Simulation summary

Crystal & Case & Method & Remark & Final length of the Sn-O bond formed in the reaction [Å] \\
\hline
a-SiO$_2$ slab with a surface OH concentration of 4.1 per nm² & reaction O-H* + O-SnMe(NMe2)2* → (O)2SnMe(NMe2)* + HNMe2 (later ligand exchange; following O-H* + SnMe(NMe2)3 → O-SnMe(NMe2)2* + HNMe2; the grafted Sn is bonded to one O of the surface), cell area 1.45 nm² & r2SCAN+rVV10 & one patch of a glass that a learned potential made & 2.02 \\